Simulation summary

We ran LC-ωPBE on orthorhombic CuSiO3 (space group Pmma, no. 51) (-3% uniaxial deformation along [010]) (remark: not the ground state) and found that its net moment is 0.20 μB per atom.